First-principles data

crystal	symmetry	case	functional	remark	result
Ni₂In₃	-	thin (0001)-oriented layer, approximately 10 Å thick, with Al on the outermost In sites	DFT (LDA)	-	density of states within about 0.2 eV of the Fermi level 0.357 states/eV per atom
A-type Eu₂O₃	-	-	DFT-PBE	-	density of states within about 0.2 eV of the Fermi level 1.569 states/eV per atom; spin polarisation near the Fermi level 100 %; largest spin moment on one atom 6.053 μB
CuPt-type In₀.₅Ga₀.₅P	-	(112̄0) face, 8.1 Å thick	PET-MAD-S 1.6 (machine-learned potential)	-	surface energy 0.72 J/m2
orthorhombic ordered W₀.₅Mo₁.₅N	Imm2	-	DFT-PBE	-	density of states within about 0.2 eV of the Fermi level 0.553 states/eV per atom
Ti₂AlC MAX phase	-	Zn-on-Al substitution (Zn_Al), doped with 12.5% zinc	DFT-PBEsol	-	lattice constant a 3.037 Å; lattice constant c 13.65 Å; mean distance from the doped site to its 12 nearest neighbours 2.951 Å; change in volume per atom -0.069 %
Ge3SSeTe	P3m1	(11-20) surface, 9.9 Å film	DFT-PBEsol	-	calculated smallest direct gap 0.747 eV
trigonal ordered InAs₀.₅P₀.₅	P3m1	(112̄0) face, 4.2 Å thick	PBE0@PBE	-	calculated band gap 3.25 eV
Ga3AlP2As2	P3m1	neutral P-on-Ga antisite (next to 4 As), 32-atom cell, from the pure elements	DFT (LDA)	doubtful: it includes the strain energy of another functional's geometry	formation energy 2.17 eV
vacancy-ordered double perovskite Rb₂PdCl₆	Fm3̄m	(111) face, 5.7 Å thick	DFT-PBEsol	-	mean distance to the nearest neighbour 2.546 Å; distance between the film's outermost nuclei 2.688 Å; shortest distance between two atoms 2.321 Å
rhombohedral CdPSe₃	R3̄	nanosheet, 2-layer slab	LAK	-	electron affinity 4.02 eV
rhombohedral InAlNSb	R3m	Se-on-Sb substitution (Se_Sb), sublattice concentration 1/7	DFT (r2SCAN)	-	lattice constant a 3.923 Å; lattice constant c 19.30 Å; mean distance from the doped site to its 4 nearest neighbours 2.566 Å; change in volume per atom -1.018 %
orthorhombic AgInS₂	-	(100) face, 10.5 Å thick	DFT (r2SCAN)	-	ionization energy 5.93 eV